crystal  space group  method  result
Co4Fe3Ge2  P-3m1, no. 164  r²SCAN  mean Bader charge (Fe) 0.32 e; mean Bader charge (Co) -0.16 e; mean Bader charge (Ge) -0.17 e
SrSbF7  P-1  r²SCAN  mean Bader charge (Sr) 1.76 e; mean Bader charge (Sb) 3.42 e; mean Bader charge (F) -0.74 e
VCrPt2  P4/mmm  r²SCAN  mean Bader charge (V) 1.19 e; mean Bader charge (Cr) 0.90 e; mean Bader charge (Pt) -1.04 e
Pb3SnTe4  Pmn21  r2SCAN+rVV10  mean Bader charge (Pb) 0.72 e; mean Bader charge (Sn) 0.66 e; mean Bader charge (Te) -0.70 e
SrAu4As2  P42/mnm  r²SCAN  mean Bader charge (Sr) 1.47 e; mean Bader charge (Au) -0.26 e; mean Bader charge (As) -0.22 e
IrAgS2  P63/mmc, no. 194  r²SCAN  mean Bader charge (Ag) 0.30 e; mean Bader charge (Ir) 0.62 e; mean Bader charge (S) -0.46 e
TiP2O7 (titanium pyrophosphate)  P21, no. 4  r²SCAN  mean Bader charge (Ti) 2.48 e; mean Bader charge (P) 3.90 e; mean Bader charge (O) -1.47 e
Sc4GaS2  Cmcm  r²SCAN  mean Bader charge (Sc) 1.39 e; mean Bader charge (Ga) -2.10 e; mean Bader charge (S) -1.73 e
Pt2Ge3  P63/mmc  r²SCAN  mean Bader charge (Pt) -0.87 e; mean Bader charge (Ge) 0.58 e
Ir2MnY2  Immm, no. 71  r²SCAN  mean Bader charge (Y) 1.68 e; mean Bader charge (Mn) 0.39 e; mean Bader charge (Ir) -1.87 e
Pt2MgScBa  I-4m2, no. 119  r²SCAN  mean Bader charge (Ba) 1.23 e; mean Bader charge (Sc) 1.52 e; mean Bader charge (Mg) 1.49 e; mean Bader charge (Pt) -2.12 e
Pt2ThKSb2  P-3m1, no. 164  r2SCAN+rVV10  mean Bader charge (K) 0.78 e; mean Bader charge (Th) 2.06 e; mean Bader charge (Pt) -1.29 e; mean Bader charge (Sb) -0.13 e